{"formula": "tetragonal YSbO4", "sg": "I4_1/a, No. 88", "xc": "HSE06 hybrid DFT", "calculated E_gap [eV]": 4.4}
{"formula": "rhombohedral AgNpCl6", "sg": "R-3, No. 148", "xc": "HSE06 hybrid DFT", "calculated E_gap [eV]": 1.7}
{"formula": "rhombohedral K3VO3Se", "sg": "R3c, No. 161", "xc": "HSE06 hybrid DFT", "calculated E_gap [eV]": 4.2}
{"formula": "tetragonal Mn2FeCo2IrAl2", "sg": "P-4m2, No. 115", "xc": "r2SCAN meta-GGA", "calculated E_gap [eV]": 0.0}
{"formula": "hexagonal Dy3CuGeSe7", "sg": "P6_3, No. 173", "xc": "HSE06 hybrid DFT", "remark": "4f levels left out", "calculated E_gap [eV]": 2.0}
{"formula": "triclinic Rb2Cu3PuF12", "sg": "P-1, No. 2", "xc": "r²SCAN+U", "calculated E_gap [eV]": 1.1}
{"formula": "K3Nd2YSe6", "sg": "C2/m", "xc": "HSE06 hybrid DFT", "remark": "4f levels left out", "calculated E_gap [eV]": 2.7}
{"formula": "Ag2SnTe3", "sg": "Fdd2", "xc": "r²SCAN+rVV10", "calculated E_gap [eV]": 0.0, "expt.": "Ag2SnTe3 (phase not stated): band gap = 0.08 eV (electrical)"}
{"formula": "orthorhombic CsCuSc2S4", "sg": "Cmcm, No. 63", "xc": "HSE06 hybrid DFT", "calculated E_gap [eV]": 1.8}
{"formula": "orthorhombic Sr3LaTi4O12", "sg": "Amm2, No. 38", "xc": "HSE06 hybrid DFT", "calculated E_gap [eV]": 0.0}
{"formula": "Mg2RuB6", "sg": "Pbam", "xc": "r2SCAN meta-GGA", "calculated E_gap [eV]": 0.0}
{"formula": "monoclinic RbLiBeBr4", "sg": "P2_1/m, No. 11", "xc": "HSE06 hybrid DFT", "calculated E_gap [eV]": 5.3}
{"formula": "trigonal K2Al2Sb2O7", "sg": "P-3m1, No. 164", "xc": "HSE06 hybrid DFT", "calculated E_gap [eV]": 4.5}
{"formula": "monoclinic YTe2", "sg": "C2/m, No. 12", "xc": "HSE06 hybrid DFT", "calculated E_gap [eV]": 0.0}
{"formula": "triclinic C15H12Ag2N4O6S", "sg": "P-1, No. 2", "xc": "HSE06 hybrid DFT", "calculated E_gap [eV]": 3.5}
{"formula": "monoclinic RbVPS5", "sg": "C2/m, No. 12", "xc": "r²SCAN+rVV10", "calculated E_gap [eV]": 0.1}